Calculated properties

Q: What does RPBE//r²SCAN+rVV10 give for the reaction Ru(PhEt)(Et-chd) → RuC8H12* + C8H10* (Ru(PhEt)(Et-chd) = (1-ethyl-1,4-cyclohexadiene)(ethylbenzene)ruthenium) on Cu (111), bare (1.48 nm² supercell) (remark: not checked against measurements; a structure isn't fully relaxed)?
A: The reaction energy before product desorption, relative to the separated reactants, with the surface annealed is 0.89 eV.

Task: estimate the optB88-vdW//r²SCAN+rVV10 result for the reaction Ru(dmpd)* + H2 → RuH* + Hdmpd on amorphous MoO3 with 4.1 OH per nm² (a model of molybdenum's native oxide), carrying the product of O-H* + Ru(dmpd)2 → O-Ru(dmpd)* + Hdmpd (1.46 nm² supercell) (remark: not checked against measurements; its electronic state is in doubt; one patch of a glass that a learned potential made; the precursor's own reaction is doubtful).
Answer: overall reaction energy, separated reactants to separated products 2.07 eV

Task: estimate the ωB97M-V//r²SCAN+rVV10 result for the reaction O-H* + Ta(NtBu)(NMe2)3 → O-Ta(NHtBu)(NMe2)3* (Ta(NtBu)(NMe2)3 = (tert-butylimido)tris(dimethylamido)tantalum) at a full inhibitor layer of (dimethylamino)trimethylsilane (bound by SiMe3(NMe2) + H* → SiC3H9* + C2H7N; 2.8 per nm²), less one molecule per cell, on amorphous SiO2 with 4.1 OH per nm² (1.45 nm² cell) (remark: not checked against measurements; one patch of a glass that a learned potential made; the slab has a lower form).
Answer: reaction energy before product desorption, relative to the separated reactants -1.47 eV

Q: What does optB88-vdW//r²SCAN+rVV10 give for the reaction MoCl5 → MoCl4* + Cl* at a full inhibitor layer of bis(dimethylamino)dimethylsilane (bound by SiMe2(NMe2)2 + H* → SiC4H12N* + C2H7N; 1.7 per nm²), less one molecule per cell, on amorphous HfO2 with 6.7 OH/nm² (1.19 nm² supercell) (remark: not checked against measurements; in the adsorbed product the ligand only bridges to the surface; one patch of a glass that a learned potential made)?
A: The reaction energy before product desorption, relative to the separated reactants is -2.10 eV.

Task: estimate the optB88-vdW//r²SCAN+rVV10 result for the reaction C5H14NSi* → CH2* + C4H12NSi* at a full inhibitor layer of (dimethylamino)trimethylsilane (bound by SiMe3(NMe2) → SiC5H14N* + ½ H2; 1.9 per nm²) on bare Ru(0001) (1.57 nm² cell) (remark: r2SCAN+rVV10 missed its lab check on layers' densities and losses; the products may lie far above their lowest places).
Answer: reaction energy with products adsorbed -0.07 eV

Q: What does optB88-vdW//r²SCAN+rVV10 give for the reaction MoO2Cl2 → MoO2Cl* + Cl* at a full inhibitor layer of aniline (bound by aniline + OH* → C6H6N* + H2O; 3.3 per nm²), less one molecule per cell, on hydroxylated (0001) face of hexagonal La2O3 at an areal OH density of 10.0 nm⁻² (1.20 nm² supercell) (remark: not checked against measurements; the slab has a lower form; the surface has many forms, and lower ones may exist)?
A: The reaction energy before product desorption, relative to the separated reactants is -1.55 eV.

Task: estimate the r²SCAN+rVV10 result for the reaction O-H* + Hf(MeCp)2Me(OMe) → O-Hf(MeCp)2Me* + MeOH (Hf(MeCp)2Me(OMe) = methoxo(methyl)bis(methylcyclopentadienyl)hafnium) on TiN(111), with a full layer of O in the places of the next N, and H on one O in three (1.62 nm² cell) (remark: not checked against measurements).
Answer: reaction energy before product desorption, relative to the separated reactants -0.50 eV, overall reaction energy, separated reactants to separated products 0.27 eV, ΔE_rxn (separated reactants → separated products, surface annealed) 0.05 eV and energy cost of desorbing the volatile by-product 0.78 eV

Q: What does HSE06-D3(BJ)//r²SCAN+rVV10 give for the reaction Si-H* + Ru(tmm)(CO)3 → Si-Ru(CO)3(tmm·H)* (Ru(tmm)(CO)3 = tricarbonyl(trimethylenemethane)ruthenium) at a full inhibitor layer of butanethiol (bound by BuSH + NH2* → C4H9S* + NH3; 3.4 per nm²) on (NH2 + H)/Si(100)-(2×1) (1 NH2 and 1 H per dimer, all NH2 on the same side of the row) (1.18 nm² supercell) (remark: not checked against measurements)?
A: The reaction energy before product desorption, relative to the separated reactants is 0.18 eV.

Task: estimate the r²SCAN+rVV10 result for the reaction O-H* + HfCl4 → O-HfCl3* + HCl at a full inhibitor layer of (dimethylamino)trimethylsilane (bound by SiMe3(NMe2) + H* → SiC3H9* + C2H7N; 2.8 per nm²), less one molecule per cell, on wz-CoO(0001) with 5.7 bridging OH nm⁻², as a model of the native oxide on cobalt (1.40 nm² supercell) (remark: not checked against measurements).
Answer: overall reaction energy, separated reactants to separated products -1.73 eV

Q: What does ωB97M-V//r²SCAN+rVV10 give for the reaction [C6H6N]* + ZnEt2 → Et* + [C6H6N]ZnEt (ZnEt2 = diethylzinc) at a full inhibitor layer of aniline (bound by aniline + OH* → C6H6N* + H2O; 4.5 per nm²) on amorphous Al2O3 with 7.2 OH/nm² (1.11 nm² supercell) (remark: not checked against measurements; one patch of a glass that a learned potential made; the slab has a lower form)?
A: The reaction energy before product desorption, relative to the separated reactants is 1.62 eV and the overall reaction energy, separated reactants to separated products is 0.71 eV.

Task: estimate the r²SCAN+rVV10 result for the reaction O-H* + RuO4 → O-RuO3(OH)* on rutile SnO2(110) terminated by 4.7 terminal and 4.7 bridging OH groups per nm² (1.29 nm² supercell) (remark: not checked against measurements; includes a surface proton's move; sensitive to the slab's thickness; the product is barely a minimum).
Answer: reaction energy before product desorption, relative to the separated reactants 0.50 eV

Task: estimate the rev-vdW-DF2//r²SCAN+rVV10 result for the reaction MoCl5 → MoCl4* + Cl* at a full inhibitor layer of ethanol (bound by EtOH → C2H5O* + H*; 5.1 per nm²), less one molecule per cell, on bare C54-TiSi2(001) (1.57 nm² cell) (remark: not checked against measurements; the inhibitors move aside, over an unknown barrier; the slab has a lower form).
Answer: reaction energy before product desorption, relative to the separated reactants -2.74 eV

Q: What does optB88-vdW//r²SCAN+rVV10 give for the reaction [C4H9S]* + Hf(NMe2)4 → NMe2* + [C4H9S]Hf(NMe2)3 (Hf(NMe2)4 = tetrakis(dimethylamido)hafnium) at a full inhibitor layer of butanethiol (bound by BuSH → C4H9S* + H*; 2.5 per nm²), less one molecule per cell, on clean TiC (100) facet (1.21 nm² supercell) (remark: not checked against measurements)?
A: The reaction energy before product desorption, relative to the separated reactants is -0.86 eV.

Task: estimate the rev-vdW-DF2//r²SCAN+rVV10 result for the reaction MoO2Cl2 → MoO2Cl* + Cl* on bare NiSi(010), in the setting Pnma, whose b is the shortest axis (1.13 nm² cell) (remark: not checked against measurements; the slab has a lower form).
Answer: reaction energy before product desorption, relative to the separated reactants -3.19 eV

Q: What does r²SCAN+rVV10 give for the reaction HfCp(NMe2)3 → C11H22HfN3* + H* (by C-H scission; HfCp(NMe2)3 = (cyclopentadienyl)tris(dimethylamido)hafnium) at a full inhibitor layer of aniline (bound by aniline → C6H6N* + ½ H2; 2.7 per nm²) on W (110), bare (1.48 nm² supercell) (remark: not checked against measurements; a product has no bond to the surface, and might desorb)?
A: The reaction energy before product desorption, relative to the separated reactants is -0.18 eV.

Q: What does r²SCAN+rVV10 give for the reaction O-H* + HfCp(OMe)3 → O-Hf(OMe)3* + CpH (HfCp(OMe)3 = (cyclopentadienyl)trimethoxohafnium) on disordered RuO2 layer on Ru(0001), with 3.8 OH per nm² (a model of ruthenium's native oxide) (1.57 nm² supercell) (remark: not checked against measurements; one patch of a glass that a learned potential made; other bonds change too)?
A: The overall reaction energy, separated reactants to separated products is -0.32 eV and the energy cost of desorbing the volatile by-product is 0.87 eV.